MnSn (space group C2/m)
functional: PBEsol
isotropic aggregate V$_{P}$: 4.838 km s⁻¹
shear sound speed (polycrystalline): 2.817 km s⁻¹
elastic-constant Debye temperature T$_{D}$: 358.9 K

Sr2CdAg4Ga3 (space group P-4m2)
functional: r²SCAN
volume per atom: 22.6 Å³ per atom

Cu$_{2}$InBSe$_{4}$ (space group Aem2)
functional: HSE06
onset energy of strong light absorption (abs. coeff. 10/μm): 2.135 eV
reflectance at 589 nm: 32.74 %
index of refraction at 589 nm: 3.621
absorption index k at 589 nm: 0.424
index of refraction at 193 nm: 2.300
absorption index k at 193 nm: 1.687

Ag$_{8}$InSn$_{2}$ (space group C2/m)
functional: r²SCAN
volume per atom: 19.0 Å³ per atom

ScIn2B2N5 (space group R3m)
functional: HSE06
mass per unit volume: 5.373 g/cm³
mean distance to the closest neighbouring atom: 1.806 angstrom
a-axis length: 3.150 angstrom
cell parameter along the c axis: 39.51 angstrom
⟨d⟩ from the B site to its 4 NNs: 1.790 angstrom

La$_{4}$Bi$_{3}$Te (space group P2/c), biaxial ε$_{∥}$ = +0.5%, (100) plane
functional: HSE06
near-Fermi-level density of states (DOS, window half-width ≈ 0.4 eV): 0.276 states/eV per atom
E$_{strained}$ − E$_{unstrained}$: 0.439 meV/atom
half-trace of the in-plane stress tensor (compression negative): 0.393 GPa

NbMo$_{2}$CrN$_{4}$ (space group P3m1), P3m1 atomic arrangement with 14% mixed pairs
functional: r²SCAN
volume per atom: 9.7 Å³ per atom

CSe$_{2}$ (space group Pbcn), under 2 GPa pressure
functional: r2SCAN+D3(BJ)
volume per atom: 24.8 Å³ per atom

CrRhNi$_{2}$ (space group F222)
functional: r²SCAN
remark: doubtful
magnetization M: 0.00 μ_B/atom

ordered MgGa$_{0.5}$Al$_{1.5}$O$_{4}$ (space group R3m), biaxial ε$_{∥}$ = -1.2%, (10$\bar{1}$0) plane
functional: GW (G0W0@r2SCAN)
calculated E$_{g}$: 6.80 eV

SnSTe (space group P2/m)
functional: LAK
remark: doubtful: it includes the strain energy of another functional's geometry
ΔE$_{f}$: -0.21 eV atom⁻¹

trüstedtite (Ni$_{3}$Se$_{4}$), biaxial ε$_{∥}$ = +1%, (001) plane
functional: LDA
near-Fermi-level density of states (DOS, window half-width ≈ 0.4 eV): 0.663 states/eV per atom

CoPd$_{4}$ (space group I4/m), ferromagnetic (101) planes stacked antiferromagnetically
functional: r²SCAN
magnetization M: 0.00 μ_B/atom

CrAl5 (space group P-62m)
functional: optB88-vdW
volume per atom: 15.0 Å³ per atom

PbSi$_{6}$CGe$_{6}$ (space group Cm)
functional: BEEF-vdW
ΔE$_{f}$: 0.23 eV atom⁻¹

IrCo$_{6}$Ti$_{5}$ (space group Cmmm)
functional: PBEsol
volume per atom: 12.4 Å³ per atom

Ta$_{4}$Au (space group Fmmm), biaxial ε$_{∥}$ = +0.8%, (001) plane
functional: EAM (force field)
remark: doubtful: it relaxed to a cell whose proportions differ from the given one's by over 8%
E$_{strained}$ − E$_{unstrained}$: 1.847 meV/atom
half-trace of the in-plane stress tensor (compression negative): 2.005 GPa

C$_{7}$H$_{5}$NS$_{5}$ (space group P$\bar{1}$), uniaxially strained by -1.5% along [100]
functional: r2SCAN+D3(BJ)
maximum first-shell bond length around sulfur: 1.699 angstrom
average Poisson strain: 0.384 %

Ti$_{5}$Ni$_{4}$Al (space group P4/mmm)
functional: MACE-MPA-0 (machine-learned potential)
ΔE$_{f}$: -0.36 eV atom⁻¹

Nb$_{2}$W$_{4}$Mo$_{3}$ (space group P$\bar{3}$m1)
functional: SevenNet-0 (machine-learned potential)
volume per atom: 16.5 Å³ per atom

Ca$_{2}$MnBiO$_{6}$ (space group C2/m), uniaxially strained by -2.4% along [010]
functional: PBEsol
near-Fermi-level density of states (DOS, window half-width ≈ 0.2 eV): 0.306 states/eV per atom
spin polarization ratio near the Fermi energy: 30.18 %
largest on-site spin moment: 2.592 Bohr magnetons
E$_{strained}$ − E$_{unstrained}$: 4.144 meV/atom
uniaxial stress (+ tensile, − compressive): -4.254 GPa

Ni$_{7}$Pt$_{2}$ (space group P$\bar{6}$2m)
functional: PBEsol
mass per unit volume: 12.53 g/cm³
mean distance to the closest neighbouring atom: 2.413 angstrom
a-axis length: 6.917 angstrom
cell parameter along the c axis: 2.562 angstrom
⟨d⟩ from the Pt site to its 11 NNs: 2.552 angstrom

Sc$_{3}$N (space group R$\bar{3}$c), biaxial ε$_{∥}$ = -1.5%, (10$\bar{1}$0) plane
functional: r²SCAN
near-Fermi-level density of states (DOS, window half-width ≈ 0.2 eV): 1.125 states/eV per atom
E$_{strained}$ − E$_{unstrained}$: 5.016 meV/atom
half-trace of the in-plane stress tensor (compression negative): -2.873 GPa

Cs2KGaF6 (space group Fm-3m)
functional: PBEsol
VRH shear modulus G: 18.84 GPa
VRH Young's modulus: 48.62 GPa
stiffness matrix element C11: 73.27 GPa
stiffness matrix element C12: 21.43 GPa
stiffness matrix element C44: 15.18 GPa